Computed values

Q: What does r²SCAN give for Zr8Co2NiPd (P422)?
A: The density of states within about 0.4 eV of the Fermi level is 1.156 states/eV per atom, the highest zone-centre vibration of the computed cell is 206.1 cm⁻¹ and the energy of mixing from Zr4CoNi and Zr4CoPd in the I422 structure is -4.993 meV/atom.

Q: What does rSCAN give for Y4FeRuNi2 (I4/mmm)?
A: The density of states within about 0.4 eV of the Fermi level is 0.503 states/eV per atom.

Task: estimate the r2SCAN+rVV10 result for MgScCo3Ni (R3m).
Answer: density of states within about 0.4 eV of the Fermi level 0.744 states/eV per atom, spin polarisation near the Fermi level -53.73 %, largest spin moment on one atom 1.616 μB and energy of mixing from MgScNi4 and MgScCo4 in the F-43m structure 7.751 meV/atom

Q: What does r²SCAN give for BaPtSn (P-6m2)?
A: The density of states within about 0.4 eV of the Fermi level is 0.797 states/eV per atom.

Q: What does LDA (VWN) give for Mg4RhNi (I422)?
A: The density of states within about 0.4 eV of the Fermi level is 0.466 states/eV per atom.

Q: What does DFT-LDA give for Bi2O2Te (Fmmm)?
A: The density of states within about 0.4 eV of the Fermi level is 0.071 states/eV per atom.

Q: What does GGA-PBEsol give for La2RuPtSi6 (Amm2)?
A: The density of states within about 0.4 eV of the Fermi level is 0.331 states/eV per atom, the shear modulus (Hill average) is 67.26 GPa, the Young's modulus (Hill average) is 171.4 GPa, the highest zone-centre vibration of the computed cell is 417.8 cm⁻¹, the energy of mixing from LaPtSi3 and LaRuSi3 in the I4mm structure is -13.36 meV/atom and the Poisson's ratio (Hill average) is 0.275.

Task: estimate the r²SCAN result for Mn3FeRu2Ni3Ga3 (Imm2).
Answer: density of states within about 0.4 eV of the Fermi level 0.526 states/eV per atom, spin polarisation near the Fermi level 56.04 %, highest zone-centre vibration of the computed cell 278.3 cm⁻¹, largest spin moment on one atom 3.397 μB and energy of mixing from MnRuNiGa and MnFeNiGa in the F-43m structure -4.044 meV/atom

Q: What does optPBE-vdW give for full-Heusler NbRu2Ga?
A: The density of states within about 0.4 eV of the Fermi level is 0.149 states/eV per atom.

Task: estimate the GGA-PBEsol result for Sc4SnSiO4 (Cmmm).
Answer: density of states within about 0.4 eV of the Fermi level 0.198 states/eV per atom, shear modulus (Hill average) 34.23 GPa, Young's modulus (Hill average) 90.07 GPa, highest zone-centre vibration of the computed cell 700.8 cm⁻¹, Poisson's ratio (Hill average) 0.316 and longitudinal speed of sound in a polycrystal 5.595 km/s

Q: What does r2SCAN+rVV10 give for SrPt2Al9 (P6/mmm)?
A: The density of states within about 0.4 eV of the Fermi level is 0.343 states/eV per atom.

Task: estimate the PBEsol+SOC result for TiCu2Pd (P4/mmm).
Answer: density of states within about 0.4 eV of the Fermi level 1.303 states/eV per atom, largest spin moment on one atom 0.637 μB and largest orbital moment on one atom, in size 0.007 μB

Task: estimate the r²SCAN result for Lu3Pd6Ag2Au (C2/m).
Answer: density of states within about 0.4 eV of the Fermi level 0.302 states/eV per atom, highest zone-centre vibration of the computed cell 174.1 cm⁻¹ and energy of mixing from LuPd2Ag and LuPd2Au in the P4/mmm structure -0.656 meV/atom

Q: What does DFT-LDA give for ScCoIr2B2 (Cccm) ((010) in-plane biaxial strain of +2%)?
A: The density of states within about 0.4 eV of the Fermi level is 0.491 states/eV per atom.

Q: What does r2SCAN+rVV10 give for La6Zr3O2 (I4/mmm)?
A: The density of states within about 0.4 eV of the Fermi level is 1.155 states/eV per atom.

Q: What does HISS give for HfZrPt2Ga4 (Amm2)?
A: The density of states within about 0.4 eV of the Fermi level is 0.270 states/eV per atom and the highest zone-centre vibration of the computed cell is 262.4 cm⁻¹.